First-principles data

* LuScS₂O₆ClF (Pm): DFT (PBEsol) (remark: doubtful: the cell and its end members may not have kept one structure) Sc₂S₂O₆ClF–Lu₂S₂O₆ClF mixing energy (Pm endmembers as reference) -0.065 meV per atom